Calculations on the (110) surface of Ag2Cu3F8 in C2/m (10.2 Å film) with HSE06 hybrid DFT yield a net spin moment of 0.23 μ_B/atom.
With PBEsol+U, we obtain for a (001)-oriented HoB12 surface in #225 (7.4 Å thick) a net spin moment of 0.32 μ_B/atom.
Calculations on a (110)-oriented XA-type Fe2CoSi surface (3.9 Å thick) with BEEF-vdW yield a net spin moment of 1.50 μ_B/atom.
Calculations on UWB4 in #65 with HSE06 hybrid DFT (remark: doubtful) yield a net spin moment of 0.28 μ_B/atom.
With r2SCAN meta-GGA, we obtain for a (100)-oriented CrIr2Rh surface in #119 (5.6 Å thick) a net spin moment of 0.63 μ_B/atom.
With SCAN+rVV10, we obtain for Fe13Sn3 in #221 a net spin moment of 2.12 μ_B/atom.
Calculations on a (010)-oriented Ni7Zn3 surface in #12 (5.4 Å thick) with HSE06 hybrid DFT (remark: doubtful: the cells may be in different spin or electronic states, so their differences needn't come from the stated change) yield a net spin moment of 0.61 μ_B/atom.
With DFT (PBEsol), we obtain for RhCoNi2Ag2 in #1 a net spin moment of 0.58 μ_B/atom.
Calculations on a (100)-oriented TmFe4Si2 surface in #136 (6.9 Å thick) with DFT (PBEsol) yield a net spin moment of 0.86 μ_B/atom.
Calculations on a (100)-oriented Mn4RhCo3 surface in #139 (6.1 Å thick) with AM05 yield a net spin moment of 2.27 μ_B/atom.
Calculations on a (100)-cut slab of TiPt5 (roughly 10 Å in thickness, outermost Pt sites occupied by Co) with r2SCAN meta-GGA (remark: doubtful) yield a net spin moment of 0.61 μ_B/atom.
With DFT (PBEsol), we obtain for the (10-11) surface of MnFe6Ge6 in P6/mmm (7.5 Å film) a net spin moment of 1.05 μ_B/atom.
Calculations on a (11-20)-oriented CsScMnBr6 surface in #149 (10.2 Å thick) with HISS yield a net spin moment of 0.56 μ_B/atom.
Calculations on a (010)-oriented NdH2O2Cl surface in #11 (3.8 Å thick) with DFT (PBEsol) yield a net spin moment of 0.50 μ_B/atom.
Calculations on MnFe3 in I4/mmm with DFT (PBEsol) (remark: doubtful) yield a net spin moment of 0.11 μ_B/atom.
Calculations on L12 MnPt3 in #221 with HSE12s yield a net spin moment of 1.32 μ_B/atom. Measurements on MnPt3 (Pm-3m) find a saturation moment per atom of 1.03 μB (Cu3Au type, 77 K).